{"formula": "substitutional Al on the Si site with added H near the SiO2/4H-SiC{0001} interface", "case": "3.2 Å inside 4H-SiC from interface 1, SiO2/4H-SiC on the (0001) Si face", "xc": "DFT (r2SCAN)", "remark": "one site in one model; not checked against measurements", "ΔE_b (positive if bound) with respect to H_i 7.0 Å deep in the 4H-SiC, E_F = E_VBM(4H-SiC) [eV]": 1.39, "binding energy (positive if bound) relative to interstitial H 7.0 Å into the 4H-SiC, Fermi level at mid-gap of 4H-SiC [eV]": 1.39, "energy gained by moving H from an interstitial site 7.0 Å into 4H-SiC to the bound site, E_F at the conduction-band edge of 4H-SiC [eV]": -1.02}